Simulation summary

Rb3Er(PO4)2 [P-3m1], hole carriers by HSE06 (remark: The holes are so heavy that they may hop rather than move in bands, which the calculation assumes) => peak thermoelectric power factor per relaxation time at room temperature 21 ×10¹⁰ W/(m K² s), peak thermoelectric power factor per relaxation time at 600 K 23 ×10¹⁰ W/(m K² s), peak thermoelectric power factor per relaxation time at 900 K 22 ×10¹⁰ W/(m K² s)